| Crystal | Symmetry | Case | Method | Result | experiment |
|---|---|---|---|---|---|
| tetragonal AlBP₂ | No. 115 | +1% biaxial strain parallel to (001), zero out-of-plane strain | r²SCAN | elastic strain energy 2.468 meV atom⁻¹; half-trace of the in-plane stress tensor (compression negative) 2.541 GPa | - |
| 9R-zinc sulfide | No. 160 | - | r2SCAN+D3(BJ)-ATM | static relative permittivity 8.3 | ZnS (phase not stated): static permittivity 8.32 (298 K, eps11, clamped, at 10 kHz) |